Computed values

PBEsol gives the Y vacancy on Al-terminated D019 Al3Y(10-11) (ideal bulk truncation, energetically most favorable termination) (remark: the same calculation in r2SCAN missed its lab check on pure metals' adatoms; its lowest form is Al vacancy plus Al on Y's site; a lower path may exist; may not be converged with the cell's size; this ideal face wouldn't be stable in equilibrium) a barrier height for migration along the [010] direction of 2.97 eV, a Q∥ (E_f + Em) for diffusion parallel to [010], stoichiometric crystal at 300 °C of 3.52 eV and an energy barrier for migration parallel to [010] from the lowest metastable minimum on the path of 2.54 eV. ωB97M-V without VV10//ωB97X-D3(BJ) predicts that gaseous Si(NMe2)2(OH) (name: bis(dimethylamido)(hydroxo)silicon) (remark: not checked against measurements) has an isotropic static electronic polarizability of 15.8 Å^3. r²SCAN ΔSCF on r²SCAN+rVV10 geometries gives a surface Ru atom (bonded to 9 Ru, and to O of the adsorbate; 1.2 Å below the adsorbate-free surface's top heavy atom) beside intact adsorbed O3 on (2×2)-O/Ru(0001) (0.25 ML, hcp hollow) (adsorption density 0.99 nm⁻²) (remark: at best metastable, as a reacted form is lower) a Ru 3d5/2 core-level binding energy (CLBE, Fermi-level reference, aligned to one measured peak) of 279.92 eV, a Ru 3d5/2 BE shift from the substrate signal of -0.07 eV, a Ru 3d5/2 XPS shift due to initial-state effects, measured from the substrate's own peak of -0.03 eV and a Ru 3d5/2 XPS shift due to final-state effects, measured from the substrate's own peak of -0.04 eV. HSE06//r²SCAN+rVV10 predicts that amorphous InGaZnO4 with 1.7 HCl nm⁻² adsorbed on the clean surface (1.16 nm² surface cell) (remark: a rebuilt layer, which a real surface needn't reach; one patch of a glass that a learned potential made) has an energy of the highest occupied electronic state in the slab's upper half, with the vacuum level at zero of -8.09 eV and a LUMO level of the upper half of the slab relative to vacuum of -5.19 eV.